crystal, symmetry, functional, computed onset above band gap [eV], onset of direct absorption at 10 per μm [eV], direct absorption at 589 nm [per μm], efficiency of an ideal solar cell 0.5 μm thick by direct absorption [%]
perovskite YTiO3, Pnma, r²SCAN+U shifted to the HSE06 gap, 0.22, 2.54, 0.00, 13.0